Q: What does r2SCAN+rVV10 give for an S vacancy near the interface of amorphous HfO2 on monolayer WS2 (1.5 Å into the 2D WS2 monolayer from interface 1, 3 W nearest neighbours) (remark: one site in one model; the same calculation in HSE06 missed its lab check)?
A: The defect effective U parameter centered on charge state -1 is 0.58 eV and the defect effective U parameter centered on charge state -2 is 0.55 eV.

Q: What does PBEsol (partly with r2SCAN force constants) + T-matrix and Boltzmann transport give for substitutional F (F_C) in diamond (carbon) (charge state -1, 2 unpaired electrons, free-carrier scattering neglected, defect concentration 1 × 10²⁰ cm⁻³) (remark: the same calculation in r2SCAN missed its lab check on dopants that give free carriers; leaves out scattering by the defect's spin or reorientation; from a small supercell, whose images affect the defect strongly)?
A: The average inverse phonon lifetime due to defects at 4 THz is 0.69 ns⁻¹, the average inverse phonon lifetime due to defects at 6 THz is 8.1 ns⁻¹, the average inverse phonon lifetime due to defects at 8 THz is 250 ns⁻¹, the average inverse phonon lifetime due to defects at 12 THz is 150 ns⁻¹, the average inverse phonon lifetime due to defects at 16 THz is 130 ns⁻¹ and the average inverse phonon lifetime due to defects at 24 THz is 120 ns⁻¹.

Task: estimate the transition-state theory on HSE06-D3(BJ)//r2SCAN+rVV10 result for ethanol adsorbed on amorphous TiO2 film surface with an areal OH density of 4.1/nm² (1.46 nm² of surface per supercell) (remark: not checked against measurements; one patch of a glass that a learned potential made).
Answer: Arrhenius activation energy for molecular desorption (250 °C) 1.07 eV, log10 of the molecular desorption rate constant in s⁻¹ at 150 °C 4.9, log10 of the molecular desorption rate constant in s⁻¹ at 250 °C 7.4, log10 of the molecular desorption rate constant in s⁻¹ at 350 °C 9.0 and log10 of the molecular desorption rate constant in s⁻¹ at 450 °C 10.2

Task: estimate the rev-vdW-DF2 result for an ordered monolayer of the thiol C8H18S (R-SH → RS* + ½ H2, R = octyl) on adsorbate-free Pt(111) surface (2-molecule cell, 4.28 molecules/nm²) (remark: this kind of calculation missed its lab check; such changes were mostly too negative).
Answer: change in work function after coating (Δφ) -2.24 eV

Q: What does r2SCAN+rVV10 + SOC give for Be atom occupying the B lattice site of a freestanding h-BN single layer (remark: depends on the cell's size; the conduction band edge is a weakly bound state; such values missed their lab check)?
A: The (+1/0) charge transition level below the CBM is 5.66 eV.

Task: estimate the rev-vdW-DF2 result for CH3CH2CH2CH3 on Ir(111) (remark: this method missed its lab check).
Answer: adsorption energy (negative values indicate binding) -0.53 eV and ΔE_form (ref. CH4(g) and H2(g)) 1.42 eV

Q: What does ωB97M-V//PBE0-D3(BJ) give for the gas-phase reaction AlH2(nPr) → AlH + C3H8 (remark: not checked against measurements)?
A: The ΔH(298 K) of reaction is 101.6 kJ mol⁻¹, the Gibbs energy change on reaction at 298 K and 1 bar is 66 kJ mol⁻¹, the Gibbs energy change on reaction at 500 K and 1 bar is 41 kJ mol⁻¹ and the Gibbs energy change on reaction at 700 K and 1 bar is 18 kJ mol⁻¹.

Q: What does DD-RSH-CAM give for a Ru-for-Li substitution (Ru_Li) in ferroelectric lithium metatantalate?
A: The shortest Ru–O bond length, q = +5 is 1.86 Å, the distance of the Ru atom from the lattice site, charge +5 is 0.34 Å, the shortest Ru–O bond length, q = +4 is 1.91 Å, the distance of the Ru atom from the lattice site, charge +4 is 0.27 Å, the shortest Ru–O bond length, q = +3 is 1.93 Å and the distance of the Ru atom from the lattice site, charge +3 is 0.29 Å.